First-principles data

Fe2AcSr3O8 in Amm2 | r2SCAN+U | root-mean-square displacement of strontium atoms along a at 298 K: 0.081 angstrom | Sr rms displacement from equilibrium along b, ⟨u_b²⟩^(1/2), at 298 K: 0.081 angstrom | root mean square atomic displacement (Sr, ∥ c, 298 K): 0.068 angstrom | root-mean-square displacement of iron atoms along a at 298 K: 0.056 angstrom | Fe rms displacement from equilibrium along b, ⟨u_b²⟩^(1/2), at 298 K: 0.057 angstrom | root mean square atomic displacement (Fe, ∥ c, 298 K): 0.072 angstrom
SnZnSbAs in R3m | r2SCAN+rVV10 | root mean square atomic displacement (Zn, ∥ c, 298 K): 0.130 angstrom | rms vibrational amplitude of zinc in a direction perpendicular to c at 298 K: 0.121 angstrom | root mean square atomic displacement (Sn, ∥ c, 298 K): 0.116 angstrom | rms vibrational amplitude of tin in a direction perpendicular to c at 298 K: 0.115 angstrom | root mean square atomic displacement (Sb, ∥ c, 298 K): 0.104 angstrom | rms vibrational amplitude of antimony in a direction perpendicular to c at 298 K: 0.118 angstrom
CdCu2GeTe2Se2 in Fmm2 | r2SCAN+rVV10 | root-mean-square displacement of copper atoms along a at 298 K: 0.135 angstrom | Cu rms displacement from equilibrium along b, ⟨u_b²⟩^(1/2), at 298 K: 0.138 angstrom | root mean square atomic displacement (Cu, ∥ c, 298 K): 0.142 angstrom | root-mean-square displacement of cadmium atoms along a at 298 K: 0.137 angstrom | Cd rms displacement from equilibrium along b, ⟨u_b²⟩^(1/2), at 298 K: 0.132 angstrom | root mean square atomic displacement (Cd, ∥ c, 298 K): 0.142 angstrom
TaInMg2O6 in R3 | DFT-r2SCAN | root mean square atomic displacement (Mg, ∥ c, 298 K): 0.076 angstrom | rms vibrational amplitude of magnesium in a direction perpendicular to c at 298 K: 0.071 angstrom | root mean square atomic displacement (In, ∥ c, 298 K): 0.065 angstrom | rms vibrational amplitude of indium in a direction perpendicular to c at 298 K: 0.061 angstrom | root mean square atomic displacement (Ta, ∥ c, 298 K): 0.054 angstrom | rms vibrational amplitude of tantalum in a direction perpendicular to c at 298 K: 0.055 angstrom
MnCu2AgSe4 in I-42m | DFT-r2SCAN | root mean square atomic displacement (Se, ∥ c, 298 K): 0.151 angstrom | rms vibrational amplitude of selenium in a direction perpendicular to c at 298 K: 0.143 angstrom
AsO2 in P-1 | r2SCAN+rVV10 | root-mean-square displacement of arsenic atoms along a at 298 K: 0.091 angstrom | As rms displacement from equilibrium along b, ⟨u_b²⟩^(1/2), at 298 K: 0.104 angstrom | root mean square atomic displacement (As, ∥ c, 298 K): 0.078 angstrom | root-mean-square displacement of oxygen atoms along a at 298 K: 0.110 angstrom | O rms displacement from equilibrium along b, ⟨u_b²⟩^(1/2), at 298 K: 0.113 angstrom | root mean square atomic displacement (O, ∥ c, 298 K): 0.095 angstrom
MnZnTe2 in P-4m2 | r2SCAN+rVV10 | root mean square atomic displacement (Zn, ∥ c, 298 K): 0.147 angstrom | rms vibrational amplitude of zinc in a direction perpendicular to c at 298 K: 0.134 angstrom | root mean square atomic displacement (Mn, ∥ c, 298 K): 0.130 angstrom | rms vibrational amplitude of manganese in a direction perpendicular to c at 298 K: 0.140 angstrom | root mean square atomic displacement (Te, ∥ c, 298 K): 0.128 angstrom | rms vibrational amplitude of tellurium in a direction perpendicular to c at 298 K: 0.121 angstrom
TiSrGe2O7 in C2 | DFT-r2SCAN | root-mean-square displacement of strontium atoms along a at 298 K: 0.091 angstrom | Sr rms displacement from equilibrium along b, ⟨u_b²⟩^(1/2), at 298 K: 0.072 angstrom | root mean square atomic displacement (Sr, ∥ c, 298 K): 0.106 angstrom | root-mean-square displacement of titanium atoms along a at 298 K: 0.064 angstrom | Ti rms displacement from equilibrium along b, ⟨u_b²⟩^(1/2), at 298 K: 0.068 angstrom | root mean square atomic displacement (Ti, ∥ c, 298 K): 0.066 angstrom